NiCoTe3 [R-3m] by r2SCAN+rVV10 → ρ 7.35 g/cm3, energy above the convex hull of competing phases 89 meV/atom, cohesion energy 3.61 eV atom⁻¹, total DOS at the Fermi energy 0.68 per eV per atom
MnScN2 [I4_1/amd] by r2SCAN → ρ 5.15 g/cm3, energy above the convex hull of competing phases 39 meV/atom, cohesion energy 5.55 eV atom⁻¹, total DOS at the Fermi energy 0.17 per eV per atom
In2B3 [C2/m] by r2SCAN → ρ 5.60 g/cm3, cohesion energy 4.64 eV atom⁻¹, total DOS at the Fermi energy 0.14 per eV per atom
Cu2Be2O5 [P2221] by r2SCAN → ρ 4.49 g/cm3, energy above the convex hull of competing phases 119 meV/atom, cohesion energy 4.84 eV atom⁻¹, total DOS at the Fermi energy 0.03 per eV per atom
Ti3MnZn2C [Fd-3m] by r2SCAN → ρ 5.87 g/cm3, energy above the convex hull of competing phases 24 meV/atom, cohesion energy 4.43 eV atom⁻¹, total DOS at the Fermi energy 0.57 per eV per atom
zinc titanium nitride [P3m1] by r2SCAN → ρ 5.54 g/cm3, cohesion energy 4.95 eV atom⁻¹
AlHf3N5 [P6_3/mmc] by r2SCAN → ρ 10.02 g/cm3, energy above the convex hull of competing phases 225 meV/atom, cohesion energy 6.78 eV atom⁻¹, total DOS at the Fermi energy 0.03 per eV per atom
Mn3TiN3 [P4/mmm] by r2SCAN → ρ 5.92 g/cm3, energy above the convex hull of competing phases 7 meV/atom, cohesion energy 5.07 eV atom⁻¹, total DOS at the Fermi energy 0.30 per eV per atom
LiMn6O12 [P2/m] by HSE06 → ρ 5.09 g/cm3, energy above the convex hull of competing phases 94 meV/atom
K4BN2Cl [P6_3/mmc] by r2SCAN → ρ 1.70 g/cm3, energy above the convex hull of competing phases 95 meV/atom, cohesion energy 3.45 eV atom⁻¹
Fe7O7(OH)5 [Cm] by r2SCAN+U+rVV10 → ρ 4.00 g/cm3, energy above the convex hull of competing phases 69 meV/atom
AgGeSiTe4 [C2], no spin by r2SCAN+rVV10 → ρ 5.67 g/cm3, cohesion energy 3.19 eV atom⁻¹, total DOS at the Fermi energy 0.174 per eV per atom